Simulation summary

Task: estimate the r2SCAN+rVV10 result for a free-standing (-101) film of 8 cation layers cut from monoclinic (P21/c) HfO2 (with 3 × (O replaced by NH) on each face per 35 Å² cell) (remark: not checked against measurements).
Answer: mean bond length of N bound to 4 cations (inside the film) 2.12 Å and mean Bader charge of N bound to 4 cations (inside the film) -1.68 e